DFT results

optB88-vdW predicts that Ge1 O8 Si3 (space group C2, no. 5) has a hole mass (harmonic mean over directions) of 2.456 m_e.

vdW-DF-cx gives Ge1 S7 Sb1 Sc3 (space group P3m1, no. 156) a hole mass (harmonic mean over directions) of 1.644 m_e.

PBE predicts that Cu2 In1 Lu1 O4 (space group P-3m1, no. 164) (remark: doubtful) has a hole mass (harmonic mean over directions) of 3.672 m_e.

PBE predicts that C1 O8 Si2 Ti1 (space group C2, no. 5) has a hole mass (harmonic mean over directions) of 2.902 m_e.